| Crystal | Symmetry | System | Functional | Remark | Result |
|---|---|---|---|---|---|
| Tl2Te5 | #87 | -0.8% biaxial strain in the (110) plane | r2SCAN+D3(BJ) | doubtful: so small a gap may close between the k-points | computed band gap 0.08 eV |
| Zn3MnO4 | #221 | - | rigid-ion Morse (force field) | - | elastic Debye temperature 596.4 K |